Compound & Space group & Theory & Remark & ΔE$_f$ [eV atom⁻¹] \\
\hline
ordered In$_{0.2}$Ga$_{0.2}$Al$_{0.6}$Sb & Imm2 & LDA & doubtful: it includes the strain energy of another functional's geometry & -0.1 \\
SnSSe & Pmn21 & rVV10 & - & -0.4 \\
LiAlTe$_2$ & I4/mcm & LDA & - & -0.6 \\
La$_2$Rh & R$\bar{3}$m & r2SCAN & - & -0.6 \\